DFT results

We ran LAK ΔSCF on r2SCAN geometries on an In atom (neighbours O at 2.13, 2.19, 2.20, 2.20 and 2.27 Å; H at 1.94 Å; nearest metal Zn at 3.15 Å; 1.94 Å from the defect) at an O vacancy holding two H (charge +2; as one H on metal and a hydroxyl; the missing O was bonded to 3 In and 1 Ga; nearest metals In at 2.1 Å, In at 2.2 Å, Ga at 2.3 Å, In at 2.4 Å and Ga at 3.4 Å) in amorphous InGaZnO4 (remark: not checked against measurements; a learned potential made the glass; without the cell's charged background, about 0.2 eV higher per unit of positive charge) and found that its In 3d core-level shift (CLS) from the mean In binding energy in the pristine film is 0.12 eV.